Calculated properties

## tetragonal LaC2 (space group I4/mmm), r2SCAN structure
r2SCAN + SOC + Boltzmann transport with a constant relaxation time results
remark: the same calculation in r2SCAN missed its lab check on Hall coefficients for a constant mean free path
ordinary weak-field Hall coefficient at 295 K (negative if electron-like) (field along a): -3.06 ×10⁻¹⁰ m³/C
ordinary weak-field Hall coefficient at 295 K (negative if electron-like) (field along c): -2.34 ×10⁻¹⁰ m³/C
ordinary weak-field Hall coefficient at 295 K (negative if electron-like) (averaged over directions): -2.82 ×10⁻¹⁰ m³/C

## (001)-oriented TiO2/GeO2 superlattice in the rutile structure, 7 and 1 cation planes in turn, stress-free, space group C2/m, the ideal rutile cell's axes a ≤ b
r2SCAN+rVV10 results
remark: not checked against measurements
lattice constant a: 4.564 Å
lattice constant b: 4.564 Å
lattice constant c: 2.944 Å
volume per formula unit: 30.66 Å³
largest deviation of a cell angle from 90°: 0.1 degrees

## gaseous butanethiol (BuSH), C atom (bonded to 2 H and 2 C; the lower in binding energy of 2 such), isolated molecule
PBEsol ΔSCF on r2SCAN+rVV10 geometries results
core-level C 1s binding energy (from the vacuum level, calibrated to one measured line): 290.70 eV
core-level C 1s binding-energy shift (relative to C bonded to 4 H in gaseous CH4): -0.14 eV

## gas-phase reaction BMe2Br → BMe2 + Br
CCSD(T)//PBE0-D3(BJ) results
remark: not checked against measurements
bond dissociation enthalpy at 298 K: 444.2 kJ/mol

## Ti2Ag (space group I4/mmm, No. 139), r2SCAN structure
GGA-PBEsol results
ballistic conductance per area (across the (001) plane): 0.621 ×10¹⁵ S/m²
ballistic conductance per area (across the (100) plane): 0.459 ×10¹⁵ S/m²
ballistic conductance per area (across the (110) plane): 0.474 ×10¹⁵ S/m²
ballistic conductance per area (across the (101) plane): 0.473 ×10¹⁵ S/m²
ballistic conductance per area (across the (111) plane): 0.488 ×10¹⁵ S/m²

## bare monoclinic HfO2(-111), one impact of a neutral 50 eV Ar atom, incident along the normal, aimed at a point 0.1 Å from the highest atom, which is O, on a line that passes 0.10 Å from O at the top and 1.82 Å from Hf 0.9 Å below the top, slab at 0 K, depths below the host's highest atom, negative above it
r2SCAN molecular dynamics results
remark: one trajectory, not a mean
depth of the projectile (at 0.8 fs): -3.32 Å
depth of the projectile (at 5 fs): -2.67 Å
depth of the projectile (at 9.2 fs): -2.02 Å
depth of the projectile (at 13.6 fs): -1.38 Å
depth of the projectile (at 19.2 fs): -0.75 Å
depth of the projectile (at 20.4 fs): -0.65 Å

## SiGe (F-43m) with B replacing 1.56% of the Ge atoms (3.7×10²⁰ cm⁻³), ordered alloy, periodic array of neutral dopants, at the undoped r2SCAN lattice, no spin-orbit coupling
TASK on r2SCAN geometries results
remark: not checked against measurements
Fermi level below the valence band edge: 0.210 eV
Fermi level below the conduction band edge: 1.301 eV

## Ru(0001) with a quarter monolayer of atomic oxygen adsorbed at hcp hollows in a (2×2) arrangement, C atom (in C6H14NSi; bonded to H, N and 2 C; one of 2 alike) of reacted SiH3(NiPr2) (split into C6H14NSi (on O and Ru) and 3 × H (on Ru)), coverage 0.99 per nm²
RPBE ΔSCF on r2SCAN+rVV10 geometries results
remark: not checked against measurements; other products may be lower; the hole is probably overscreened in this small cell
core-level C 1s binding-energy shift (relative to C bonded to H, N and 2 C in gaseous SiH3(NiPr2), after adding the adsorbate-free surface's work function): -0.56 eV

## reaction chd* → cyclo[CH2CHCHCHCHCH]* + H* on Si-terminated TiSi(210) (axes b < c < a), chd: 1,3-cyclohexadiene
optB88-vdW//rev-vdW-DF2 results
remark: the same calculation in rev-vdW-DF2 missed its lab check
activation barrier from the adsorbed reactant: 0.64 eV
energy of the transition state relative to the gas-phase reactant: -0.54 eV

## aqueous cleavage of the Si-O bond of Si(CH3)3-OSi(OH)3 (a cluster model of a silylated oxide or low-k film) by HCl, 3 further explicit waters, etchant at 1 mol/L, its parts already together, direct path with no adduct
r2SCAN-D4/SMD//B3LYP-D4 results
remark: this method missed its lab check
Gibbs energy barrier at 25 °C (largest rise from the reactants or any minimum reached first): 107.5 kJ/mol
log10 of the Eyring rate per bond in s⁻¹ (25 °C, 1 mol/L of preassociated etchant): -6.0

## amorphous Ga-Zn oxide (Ga:Zn = 1:2), O atom (bonded to 3 Zn; to 4 Zn without the defect; 3.17 Å from the defect) at an O vacancy (charge 0; the missing O was bonded to 1 Ga and 3 Zn; nearest metals Zn at 1.5 Å, Ga at 1.7 Å, Zn at 2.0 Å, Zn at 3.1 Å and Zn at 3.2 Å)
LAK on r2SCAN geometries results
remark: such values missed their lab check; a learned potential made the glass; the sign means little, as η is near 1
quadrupole coupling C_Q of ¹⁷O: -3.84 MHz

## gaseous Rh(Me-amd)(C2H4)2, name: (N,N'-dimethylacetamidinato)bis(ethylene)rhodium
ωB97X-D3(BJ) results
Rh-N distance (center to ligand): 2.073 Å
Rh-C distance (center to ligand): 2.112 Å
C2H4-Rh-C2H4 angle: 97 degrees
smallest C2H4-Rh-N angle: 99 degrees
largest C2H4-Rh-N angle: 164 degrees
N-Rh-N angle: 64 degrees

## (301)[010] symmetric tilt grain boundary in WSi2 with the C11b structure
r²SCAN results
remark: not checked against measurements
work of separation: 3.79 J/m²

## Mo_n cluster (n = 5) adsorbed on a 1T-phase HfS2 monolayer, lowest flat-lying form
r2SCAN+rVV10 results
remark: the flat form isn't level
shortest Mo-Mo distance within the cluster: 2.40 Å
shortest distance to a surface S atom: 2.14 Å
net Bader charge on the cluster: 2.22 e
net Hirshfeld spin moment on the cluster: 0.0 μB
adhesion energy against the free cluster frozen in this shape (positive if bound): 9.18 eV

## amorphous In-Ga-O with In:Ga = 2:1, Ga atom (bonded to 5 O at 1.90 to 2.23 Å), defect-free, quenched sample 2
HSE06 on r2SCAN geometries results
remark: such values missed their lab check; a learned potential made the glass
quadrupole coupling C_Q of ⁷¹Ga: 9.9 MHz

## perovskite CaTiO3 with 1 N for O and 1 F for O in 8 formula units, lowest arrangement found, stress-free, space group P1, pseudocubic axes a ≤ b ≤ c
PBEsol on r2SCAN+rVV10 geometries results
remark: not checked against measurements
mean Born effective charge of F along a: -1.34 e
mean Born effective charge of F along b: -1.36 e
mean Born effective charge of F along c: -2.64 e

## ZrN (space group Fm-3m, No. 225), freestanding (100) thin film (t = 0.92 nm), 4 atomic layers, 300 K, current along [011]
PBEsol + non-self-consistent spin-orbit coupling on rescaled r2SCAN geometries results
remark: not checked against measurements
ballistic conductance per width (Fermi level shifted by -0.2 eV): 11.1 G₀/nm
ballistic conductance per width (Fermi level shifted by -0.1 eV): 12.2 G₀/nm
ballistic conductance per width (Fermi level shifted by +0.1 eV): 13.3 G₀/nm
ballistic conductance per width (Fermi level shifted by +0.2 eV): 14.0 G₀/nm

## a-InGaZnO4 (low density, 4.75 g/cc), O atom (bonded to 1 Ga and 2 Zn at 1.83 to 2.04 Å), defect-free, quenched sample 7
r2SCAN with semicore states results
remark: such values missed their lab check; a learned potential made the glass
quadrupole coupling C_Q of ¹⁷O: 4.53 MHz

## an adlayer of SiH3 on Si-terminated NbSi2(10-12), 1.53 nm² cell
rev-vdW-DF2 results
remark: not checked against measurements; at best metastable in rev-vdW-DF2
mean formation energy per adsorbate (9.8 per nm², against SiH4(g) and H2(g)): -0.13 eV

## pristine rhodium (111) substrate, C atom (bonded to O and Co, and to 3 Rh of the surface; one of 2 alike) of intact adsorbed dicobalt hexacarbonyl tert-butylacetylene, coverage 1.01 per nm²
PBEsol ΔSCF on r2SCAN+rVV10 geometries results
remark: not checked against measurements; at best metastable, as a reacted form is lower
core-level C 1s binding-energy shift (relative to C bonded to O and Co in gaseous CCTBA, after adding the adsorbate-free surface's work function): -2.28 eV

## clean Cu2O(111) surface, ordered monolayer of the alcohol C4H10O (R-OH → RO* + H*, R = butyl, H* on a surface anion), 4.84 molecules per nm², 3 per cell
rev-vdW-DF2 results
remark: this kind of calculation missed its lab check; such tilts were far too large; a non-stoichiometric surface may be more stable; not every molecule is bonded to the surface; protons moved, so the layer isn't quite the equation's product; includes a rearrangement of the surface
mean tilt of the tails from the surface normal: 34.3 degrees

## perovskite SrTiO3 with 2 Al for Ti and 1 O vacancy in 4 formula units, lowest arrangement found, stress-free, space group P4/mmm
GGA-PBEsol results
remark: not checked against measurements
lowest zone-center optical phonon (19-atom cell, no LO-TO splitting): 52 cm-1
highest zone-center optical phonon (19-atom cell, no LO-TO splitting): 921 cm-1

## reaction MoCp2(NH)* → MoCp2* + NH* on Mo/N-terminated β-Mo2N(001)
r2SCAN+rVV10//rev-vdW-DF2 results
remark: this method puts whole depositions too far uphill; the program warned about an electronic state
reaction energy (each species adsorbed separately): -0.40 eV

## gas-phase dissociative electron attachment e⁻ + MeCH=NH → CH2CHNH⁻ + H, parent molecule: ethanimine
CCSD(T)//ωB97X-D3(BJ) results
remark: not checked against measurements
thermochemical threshold energy at 0 K: 2.74 eV